First-principles data

formula; space group; case; functional; remark; result
initially bare Ir(111), after adsorbing 3.9 Cl per nm²; -; removal of one surface atom as Ir(g), 0.76 nm² cell; rev-vdW-DF2//r2SCAN+rVV10; "not checked against measurements; an upper bound"; removal energy (at the easiest site found, with any ligands taken from the surface) 8.29 eV
shorted thin-film capacitor of wurtzite-structured Al0.67Sc0.33N(0001) with Co-terminated CoAl(001) as top and bottom electrodes; -; 8 cation planes thick, ordered alloy with zigzag chains of the rarer cation, CsCl-type CoAl strained to fit the film, abrupt single-domain model; r2SCAN+rVV10; "this method missed its lab check; sensitive to spin; includes any change in the interface's bonding"; "change in the electron barrier on polarization switching (pointing away from the electrode minus toward it) 1.24 eV; change in the electron barrier on polarization switching (pointing away from the electrode minus toward it, scaled to a thick film) 1.39 eV; effective screening length 0.058 Å"
second transition state in the aqueous cleavage of the Al-N bond of Al(OH)2(H2O)-NHAl(OH)2(H2O) (a cluster model of AlN) by NH2OH (by its O); -; "3 further explicit waters, etchant at 1 mol/L, a path on which the metal first binds the new group; at this point: Al-N breaks"; B3LYP-D4/C-PCM; -; "Al-N distance (bond to the leaving group) 2.909 Å; magnitude of the imaginary frequency 119 cm-1"
N_Al in RhAl(110) (top surface layer, Al/Rh-terminated); -; N relaxes off the site; r2SCAN+rVV10 on rescaled rev-vdW-DF2 geometries; "the same calculation in rev-vdW-DF2 missed its lab check on pure metals; metastable, as the impurity lies lower away from the site"; "substitution energy (N taken from gaseous NH3 minus 3/2 H2, Al returned to solid Al) 4.80 eV; segregation energy (from the like site 4.3 Å deep, negative if this site is favored) -1.37 eV"
the Σ9 (111)/(-1-15)[1-10] asymmetric tilt grain boundary in diamond-cubic Si; -; -; RPA; "not checked against measurements; a coarse k-mesh"; grain boundary energy 0.770 J/m²
Co substituting for Al at the Σ5 (310)[001] symmetric tilt grain boundary in CsCl-type RuAl; -; 1.18 solute atoms per nm²; r2SCAN; not checked against measurements; segregation energy from the same sort of site in bulk RuAl (negative if bound) (most stable site) -0.24 eV
substitutional N at the O site in a-InGaZnO with In:Ga:Zn = 4:2:3; -; at an O site originally bonded to Zn at 1.90 Å, In at 2.05 Å, In at 2.19 Å; r2SCAN; "a learned potential made the glass; not checked against measurements, and a related check on crystals missed; a single hole may be bound too weakly; one site in one model; may include the glass's own relaxation"; effective correlation energy U -0.05 eV
rhombohedral LN (LiNbO3); R3c, no. 161; LiNbO3-type structure, in tension along [10-10], other stresses relaxed; r2SCAN; -; Young's modulus (at small strain) 176 GPa
bare Rh(111) surface; -; "surface Rh atom (bonded to 9 Rh, and to C of the adsorbate; 0.1 Å above the adsorbate-free surface's top heavy atom) beside reacted MgCp2 (split into C5H5Mg (on Rh) and C5H5 (on Rh)), coverage 1.01 per nm²"; r2SCAN+rVV10; other products may be lower; "shortest bond length Rh-Rh 2.64 Å; longest bond length Rh-Rh 2.72 Å; bond length Rh-C (to the adsorbate) 2.10 Å"
cyclo[C(CH2CH3)(SiI3)CHCHCHCH]* decomposition to adsorbed ethylcyclopentadienyl and SiI3* over Ni/Si-terminated NiSi(111); -; -; harmonic transition-state theory on rev-vdW-DF2; "this method missed its lab check on barriers; the saddle is mainly another motion than the bond's breaking; further bonds break past the saddle"; "log10 of the forward rate constant in s⁻¹ (200 °C) 5.6; log10 of the forward rate constant in s⁻¹ (300 °C) 7.1; log10 of the forward rate constant in s⁻¹ (400 °C) 8.1; log10 of the backward rate constant in s⁻¹ (300 °C, per site at unit coverages) -9.0; log10 of the reaction probability per collision from the gas (300 °C) 0.0"
cubic scandium trialuminide (Al3Sc); Pm-3m, no. 221; isolated [111] wire in vacuum, 1.31 nm in diameter,, 56 atoms per repeat, as Al42Sc14, 300 K, current along the wire; PBEsol on rescaled r2SCAN geometries; not checked against measurements; "ballistic conductance (Fermi level shifted by -0.2 eV) 4.37 G₀; ballistic conductance (Fermi level shifted by -0.1 eV) 4.37 G₀; ballistic conductance (Fermi level shifted by +0.1 eV) 3.04 G₀; ballistic conductance (Fermi level shifted by +0.2 eV) 2.23 G₀"
lone Bi adatom on otherwise adsorbate-free α-Al2O3(0001); -; unreacted with the surface; PBEsol; the same calculation in r2SCAN+rVV10 missed its lab check; binding energy against the free atom (positive if bound) 1.00 eV
gas-phase reaction ZnEt → Zn + Et; -; -; ωB97M(2)//PBE0-D3(BJ); -; bond dissociation enthalpy at 298 K 50.6 kJ/mol
quartz (silicon dioxide); P3221, no. 154; point defect Cr_Si, in its lowest form at each charge; r2SCAN; not checked against measurements; "relaxation volume (charge +1, Fermi level at the valence band top) -0.4 Å³; relaxation volume (charge +1, Fermi level at the conduction band bottom) 14.5 Å³"
polar orthorhombic ZrO2 with Te substituting for 6.25% of the cations; -; stress-free, one quasi-random Zr30Te2O64 cell, uniform polarization reversal through the tetragonal structure; HSE06 on r2SCAN+rVV10 geometries; not checked against measurements; switching barrier 57.0 meV per formula unit
monoclinic hafnium zirconate (HfZrO4); P21, no. 4; point defect In_Hf, an ordered alloy; r2SCAN; -; "distance from the In atom to its nearest neighbour, O (charge +1) 2.06 Å; displacement of the In atom from the lattice site (charge +1) 0.14 Å; distance from the In atom to its nearest neighbour, O (charge 0) 2.12 Å; displacement of the In atom from the lattice site (charge 0) 0.10 Å; distance from the In atom to its nearest neighbour, O (charge -1) 2.08 Å; displacement of the In atom from the lattice site (charge -1) 0.06 Å"